First-principles data

1. Sr2V3O18Se5 [Pnma, orthorhombic]: HSE06+D3 calculated smallest valence-to-conduction band separation at the same k-point 4.02 eV
2. YB6 [Pm-3m, cubic]: PBE0 lattice parameter a 4.080 Å [experiment: a = 4.1 Å (CaB6 type, polycrystal, Y-rich phase boundary)]